First-principles data

Task: estimate the r2SCAN+U result for cesium iron indium fluoride (Cs2FeInF6) (Fm-3m).
Answer: maximum local moment m_max 4.07 μ_B, magnetisation μ_0M 0.00 T and energy of the lowest non-ferromagnetic order relative to the ferromagnetic state -8 meV per magnetic atom

Task: estimate the r2SCAN+U result for NaMnO2 (Cm).
Answer: calculated energy gap 2.19 eV

Task: estimate the r2SCAN meta-GGA result for calcium iron germanide (CaFeGe) (P4/nmm).
Answer: net spin moment 0.00 Bohr magnetons per atom

Task: estimate the DFT (PBE) result for ScZr2Ni4Al2Si2 (Immm).
Answer: modulus of rigidity 71 GPa and elastic modulus 182 GPa

Task: estimate the HSE06 hybrid DFT result for lanthanum lutetium chloride (La2LuCl9) (P321).
Answer: calculated energy gap 6.50 eV

Q: What does r2SCAN+U give for rubidium lithium chromium fluoride (Rb2LiCrF6) (Fm-3m)?
A: The ρ is 4.20 g/cm3.

Task: estimate the r2SCAN meta-GGA result for lutetium tin germanide (Lu2Sn3Ge) (P2_1/m).
Answer: ρ 9.10 g/cm3, formation energy with respect to competing phases 16 meV atom⁻¹, E_coh 4.25 eV per atom and density of states at the Fermi level 0.38 per eV per atom

Task: estimate the HSE06 hybrid DFT result for Bi3O3(OH)F2 (P1).
Answer: calculated minimum direct energy gap 4.35 eV

Task: estimate the r2SCAN+rVV10 result for rubidium potassium bismuth arsenide (RbKBiAs) (P2_12_12_1).
Answer: ΔH_f -0.52 eV per atom

Q: What does r2SCAN+U give for Ba5Cr5O14 (P-3m1) (remark: the magnetic order is undecided)?
A: The net spin moment is 0.00 Bohr magnetons per atom.

Q: What does r2SCAN meta-GGA give for strontium lanthanum platinum hydride (SrLaPtH5) (P-6m2)?
A: The cell volume per atom is 14.6 Å³/atom.

Task: estimate the r2SCAN meta-GGA result for UNpFeB6 (Pbam).
Answer: net spin moment 0.60 Bohr magnetons per atom

Task: estimate the r2SCAN+rVV10 result for BeCN2 (Cmc2_1).
Answer: cell volume per atom 10.8 Å³/atom

Q: What does DFT (PBEsol) give for zirconium platinum hydride (ZrPtH) (P4/nmm)?
A: The cell volume per atom is 13.0 Å³/atom.

Task: estimate the r2SCAN meta-GGA result for potassium chromium oxide (K4Cr5O10) (R-3m).
Answer: cell volume per atom 11.8 Å³/atom

Task: estimate the r2SCAN+rVV10 result for AgCrPS5 (C2/m).
Answer: ΔH_f -0.40 eV per atom